Computed values

r2SCAN predicts that PdPt3S4 (P42/m) has a Pd–S nearest-neighbor distance of 2.33 Å and a Pt–S nearest-neighbor distance of 2.33 Å.
r2SCAN predicts that BaSrCu₃AmO₆ (P4mm, no. 99) has a Cu–O nearest-neighbor distance of 1.79 Å, an Am–O nearest-neighbor distance of 2.43 Å, a Sr–O nearest-neighbor distance of 2.75 Å and a Ba–O nearest-neighbor distance of 2.77 Å.
r2SCAN+rVV10 predicts that KTbTe₄ (P4/nbm, no. 125) has a smallest tellurium–tellurium separation d_min of 2.80 Å, a Tb–Te nearest-neighbor distance of 3.20 Å and a K–Te nearest-neighbor distance of 3.60 Å.
r2SCAN+rVV10 gives C17H15N2O2 (Cc) a C–H nearest-neighbor distance of 1.07 Å, an O–N nearest-neighbor distance of 1.28 Å, a C–O nearest-neighbor distance of 1.36 Å, a smallest carbon–carbon separation d_min of 1.37 Å and a C–N nearest-neighbor distance of 1.38 Å.